{"formula": "Al1 Ta3", "sg": "No. 63", "case": "(110) slab", "xc": "r²SCAN", "E_ad (intact H2O, r2SCAN) [eV]": -1.06}
{"formula": "B1 Mo1 Ta1", "sg": "No. 63", "case": "(111) slab", "xc": "r²SCAN", "E_ad (intact H2O, r2SCAN) [eV]": -0.99}
{"formula": "Hf1 Mo2 Nb6", "sg": "No. 12", "case": "(310) slab", "xc": "r²SCAN", "E_ad (intact H2O, r2SCAN) [eV]": -0.82}
{"formula": "AuCu3-type UGe3", "case": "(111) slab", "xc": "r²SCAN", "E_ad (intact H2O, r2SCAN) [eV]": -0.76}
{"formula": "LaPtSn", "sg": "P-62m", "case": "(11-21) surface", "xc": "r²SCAN", "E_ad (intact H2O, r2SCAN) [eV]": -0.89}
{"formula": "Ba2 Sn1", "sg": "No. 62", "case": "(001) slab", "xc": "r²SCAN", "E_ad (intact H2O, r2SCAN) [eV]": -0.90}
{"formula": "FeIr2", "sg": "Immm", "case": "(110) surface", "xc": "r²SCAN", "E_ad (intact H2O, r2SCAN) [eV]": -0.55}
{"formula": "Ga5 Hf1 Mn2", "sg": "No. 139", "case": "(114) slab", "xc": "r²SCAN", "E_ad (intact H2O, r2SCAN) [eV]": -0.76}
{"formula": "Cu2HfSn", "sg": "P63/mmc", "case": "(11-20) surface", "xc": "r²SCAN", "E_ad (intact H2O, r2SCAN) [eV]": -1.30}
{"formula": "B1 Co1", "sg": "No. 62", "case": "(210) slab", "xc": "r²SCAN", "E_ad (intact H2O, r2SCAN) [eV]": -0.58}
{"formula": "Al2 Au1 Ba1 Ge1", "sg": "No. 107", "case": "(001) slab", "xc": "r²SCAN", "E_ad (intact H2O, r2SCAN) [eV]": -0.83}
{"formula": "As4 Mo3 Ti1", "sg": "No. 6", "case": "(10-1) slab", "xc": "r²SCAN", "E_ad (intact H2O, r2SCAN) [eV]": -1.13}
{"formula": "Mn3Zn5", "sg": "Cmmm", "case": "(221) surface", "xc": "r²SCAN", "E_ad (intact H2O, r2SCAN) [eV]": -0.46}
{"formula": "Zr4N5", "sg": "C2/m", "case": "(201) surface", "xc": "r²SCAN", "E_ad (intact H2O, r2SCAN) [eV]": -0.92}
{"formula": "Pd8Ge2P", "sg": "C2/m", "case": "(201) surface", "xc": "r²SCAN", "E_ad (intact H2O, r2SCAN) [eV]": -0.50}
{"formula": "Se4 V5", "sg": "No. 12", "case": "(001) slab", "xc": "r²SCAN", "E_ad (intact H2O, r2SCAN) [eV]": -0.87}
{"formula": "L12 NiPd3", "case": "(111) slab", "xc": "r²SCAN", "E_ad (intact H2O, r2SCAN) [eV]": -0.56}
{"formula": "BiIn2Te3", "sg": "Immm", "case": "(001) surface", "xc": "r²SCAN", "E_ad (intact H2O, r2SCAN) [eV]": -0.38}
{"formula": "C4 Nb3 Ta2", "sg": "No. 12", "case": "(31-2) slab", "xc": "r²SCAN", "E_ad (intact H2O, r2SCAN) [eV]": -0.71}
{"formula": "VFe2B4", "sg": "Immm", "case": "(112) surface", "xc": "r²SCAN", "E_ad (intact H2O, r2SCAN) [eV]": -0.70}
{"formula": "Gd1 Zn1", "sg": "No. 221", "case": "(110) slab", "xc": "r²SCAN", "E_ad (intact H2O, r2SCAN) [eV]": -0.79}
{"formula": "orthorhombic PdGe", "case": "(011) slab", "xc": "r²SCAN", "E_ad (intact H2O, r2SCAN) [eV]": -0.26}
{"formula": "double perovskite Ba2NiWO6", "case": "(111) slab", "xc": "r²SCAN", "E_ad (intact H2O, r2SCAN) [eV]": -0.77}
{"formula": "Al2 N1 Ta3", "sg": "No. 213", "case": "(221) slab", "xc": "r²SCAN", "E_ad (intact H2O, r2SCAN) [eV]": -1.31}
{"formula": "Nb1 Ti2 Tl1", "sg": "No. 63", "case": "(110) slab", "xc": "r²SCAN", "E_ad (intact H2O, r2SCAN) [eV]": -0.98}
{"formula": "Ag1 As3 Sn2", "sg": "No. 9", "case": "(010) slab", "xc": "r²SCAN", "E_ad (intact H2O, r2SCAN) [eV]": -0.68}
{"formula": "rocksalt MnN", "case": "(100) slab", "xc": "r²SCAN", "E_ad (intact H2O, r2SCAN) [eV]": -0.37}
{"formula": "Sn1 Te2 Tl1", "sg": "No. 164", "case": "(0001) slab", "xc": "r²SCAN", "E_ad (intact H2O, r2SCAN) [eV]": -0.34}
{"formula": "Pd6S", "sg": "P-31c", "case": "(0001) surface", "xc": "r²SCAN", "E_ad (intact H2O, r2SCAN) [eV]": -0.45}
{"formula": "Sb3 Sc4 Te1", "sg": "No. 65", "case": "(010) slab", "xc": "r²SCAN", "E_ad (intact H2O, r2SCAN) [eV]": -0.85}
{"formula": "B3 Mn1 Nb1", "sg": "No. 63", "case": "(010) slab", "xc": "r²SCAN", "E_ad (intact H2O, r2SCAN) [eV]": -0.50}
{"formula": "GdCoIn5", "sg": "P4/mmm", "case": "(112) surface", "xc": "r²SCAN", "E_ad (intact H2O, r2SCAN) [eV]": -0.81}